Computed values

In in place of Al or Ga at the interface of Al0.25Ga0.75As on GaAs(001), 1.56×10¹⁴ per cm² by r²SCAN -> segregation energy (from the interior of GaAs) -0.03 eV, segregation energy (from the interior of Al0.25Ga0.75As) 0.00 eV, partition energy (inside Al0.25Ga0.75As less inside GaAs) -0.03 eV, shift of the band offsets (Al0.25Ga0.75As less GaAs) 0.00 eV
substitutional In at the SiO2/Si(001) interface, Si site, rough interface model, 0.42·10¹⁴ at./cm² by r²SCAN (remark: an idealized interface; this method failed its lab check) -> segregation energy (from the interior of Si) -0.45 eV
O_i at the C54-TiSi2(010)/Si(001) interface, 1.35·10¹⁴ at./cm² by HSE (remark: the contact is strongly strained; an idealized interface; the same calculation in r2SCAN failed its lab check) -> segregation energy (from the interior of Si) -0.61 eV, segregation energy (from the interior of C54-TiSi2) -1.95 eV, partition energy (inside C54-TiSi2 less inside Si) 1.34 eV
Al0.5Ga0.5As on GaAs(001) with Cu incorporated interstitially at the interface, 1.56·10¹⁴ at./cm² by HSE -> segregation energy (from the interior of GaAs) -0.21 eV, segregation energy (from the interior of Al0.5Ga0.5As) 0.01 eV, partition energy (inside Al0.5Ga0.5As less inside GaAs) -0.22 eV